DFT results

* amorphous InGaZnO4 (cooled at 270 K/ps), Ga atom (bonded to 5 O; to 4 O without the defect; 3.84 Å from the defect) at an O vacancy holding one H (charge -1; as H on metal; the missing O was bonded to 1 In and 2 Ga; nearest metals Ga at 1.7 Å, Ga at 1.8 Å, In at 2.5 Å, Ga at 3.4 Å and Zn at 3.4 Å): HSE06 on r2SCAN geometries (remark: such values missed their lab check; a learned potential made the glass; metals trap two of the electrons, and in HSE06 such forms are almost never as stable as charge +1; includes a lasting rearrangement of the glass) quadrupole coupling C_Q of ⁷¹Ga -22.7 MHz
* the reaction cyclo[CCCH2CH2CHCHCH2CH]* → cyclo[CCCH2CH2CCHCH2CH]* + H* on Rh(211): rev-vdW-DF2 (remark: this method missed its lab check) activation barrier from the adsorbed reactant 0.77 eV
* α-cristobalite SiO2(101) surface with 4.9 single silanol groups per nm², surface O atom (bonded to Si, and to Si of the adsorbate; 0.1 Å above the adsorbate-free surface's top heavy atom) beside the adsorbed product of the step O-SiH2(NEt2)* + N2O → O-SiH(NEt2)(OH)* + N2 (earlier: SiH2(NEt2)2 binds at O-H and loses NEt2 as HNEt2), at a coverage of 0.61/nm²: r2SCAN ΔSCF on r2SCAN+rVV10 geometries (remark: its lab check passed, but had no case like this; the product may have lower forms) core-level O 1s binding energy (from the vacuum level of the adsorbate-free surface, calibrated to one measured line) 537.86 eV, core-level O 1s binding-energy shift (relative to the substrate's own line) -0.11 eV, initial-state part of the O 1s shift (relative to the substrate's own line) -0.12 eV, final-state (screening) part of the O 1s shift (relative to the substrate's own line) 0.01 eV
* the reaction CH2CH* → CH2* + CH* on Mo(111): r2SCAN+rVV10//rev-vdW-DF2 (remark: the same calculation in rev-vdW-DF2 missed its lab check) activation barrier from the adsorbed reactant 0.66 eV
* clean Ru(0001) + 4.0 O/nm², recoil ejection of O from the surface, oxygen at the very top of the slab, attached through 3 O–Ru bonds, recoiling perpendicularly outward, 0 K, 0.76 nm² cell: r2SCAN molecular dynamics (remark: this method missed its lab check on differences between elements' cohesive energies) threshold recoil energy 6.29 eV, ratio of the threshold recoil energy to the frozen-atom removal energy 1.03
* Ir in Fm-3m, Cl migration by the interstitial mechanism, under 1 bar of Cl2, as if the solution stayed dilute and no compound formed: r2SCAN+rVV10 + harmonic transition-state theory on rescaled r2SCAN geometries and vibrations (remark: not checked against measurements; the small cell strains the interstitial, raising its energy; the small cell strains the saddle, raising its energy) log10 of the permeability in atoms/(m s) (100 °C) -122.8, log10 of the permeability in atoms/(m s) (400 °C) -60.3, log10 of the permeability in atoms/(m s) (800 °C) -31.3
* monoclinic HfO2, Be atom occupying a Hf lattice site, orientationally averaged, 1×10²⁰ cm⁻³ defects in the -2 charge state, Be displaced on relaxation into an interstitial–vacancy-like pair, without phonon–carrier scattering: HSE06 (partly with r2SCAN force constants) + T-matrix and Boltzmann transport (remark: the same calculation in r2SCAN missed its lab check on dopants that give free carriers; the defect's scattering is probably a little low; the host's anharmonic force constants fit less well than usual) reduction of the lattice thermal conductivity at 300 K 24 %, added thermal resistivity at 300 K 24 m K/kW
* gaseous Sn(iBu)4: PBE0-D3(BJ) Sn-C distance (centre to ligand) 2.166 Å, intrinsic atomic orbital charge on the central Sn 1.05 e, Bader charge on the central Sn 1.54 e